Calculated properties

DFT-r2SCAN run on BaGe6N8 (Imm2) finished: square root of the a-axis mean-square displacement of Ba at 298 K = 0.104 angstrom, rms vibrational amplitude of Ba in the b direction at 298 K = 0.101 angstrom, root mean square atomic displacement (Ba, ∥ c, 298 K) = 0.107 angstrom, square root of the a-axis mean-square displacement of Ge at 298 K = 0.060 angstrom, rms vibrational amplitude of Ge in the b direction at 298 K = 0.061 angstrom, root mean square atomic displacement (Ge, ∥ c, 298 K) = 0.056 angstrom
DFT-r2SCAN run on ErFNaO4P (C2/m) finished: square root of the a-axis mean-square displacement of Na at 298 K = 0.174 angstrom, rms vibrational amplitude of Na in the b direction at 298 K = 0.106 angstrom, root mean square atomic displacement (Na, ∥ c, 298 K) = 0.130 angstrom, square root of the a-axis mean-square displacement of Er at 298 K = 0.063 angstrom, rms vibrational amplitude of Er in the b direction at 298 K = 0.061 angstrom, root mean square atomic displacement (Er, ∥ c, 298 K) = 0.064 angstrom
DFT-r2SCAN run on MgPtF6 (R-3) finished: root mean square atomic displacement (Mg, ∥ c, 298 K) = 0.087 angstrom, r.m.s. amplitude of thermal vibration of Mg transverse to the c-axis at T = 298 K = 0.092 angstrom, root mean square atomic displacement (Pt, ∥ c, 298 K) = 0.074 angstrom, r.m.s. amplitude of thermal vibration of Pt transverse to the c-axis at T = 298 K = 0.079 angstrom, root mean square atomic displacement (F, ∥ c, 298 K) = 0.114 angstrom, r.m.s. amplitude of thermal vibration of F transverse to the c-axis at T = 298 K = 0.109 angstrom
DFT-r2SCAN run on CaOSeZn (P6_3mc) finished: root mean square atomic displacement (Se, ∥ c, 298 K) = 0.103 angstrom, r.m.s. amplitude of thermal vibration of Se transverse to the c-axis at T = 298 K = 0.089 angstrom
DFT-r2SCAN run on NaY(PO4)F (C2/m) finished: square root of the a-axis mean-square displacement of F at 298 K = 0.079 angstrom, rms vibrational amplitude of F in the b direction at 298 K = 0.133 angstrom, root mean square atomic displacement (F, ∥ c, 298 K) = 0.089 angstrom
r2SCAN+rVV10 run on Bi2S4Sr3Te2 (R-3m) finished: root mean square atomic displacement (S, ∥ c, 298 K) = 0.103 angstrom, r.m.s. amplitude of thermal vibration of S transverse to the c-axis at T = 298 K = 0.099 angstrom
DFT-r2SCAN run on AlInO3 (Pnma) finished: square root of the a-axis mean-square displacement of O at 298 K = 0.066 angstrom, rms vibrational amplitude of O in the b direction at 298 K = 0.070 angstrom, root mean square atomic displacement (O, ∥ c, 298 K) = 0.066 angstrom
DFT-r2SCAN run on N8Si6Sr (Imm2) finished: square root of the a-axis mean-square displacement of N at 298 K = 0.069 angstrom, rms vibrational amplitude of N in the b direction at 298 K = 0.073 angstrom, root mean square atomic displacement (N, ∥ c, 298 K) = 0.066 angstrom